Simulation summary

crystal	symmetry	method	theoretical lowest direct band-gap energy E_dir [eV]
ZnSnMg2O4	Pmm2	GW (G0W0@r2SCAN)	2.712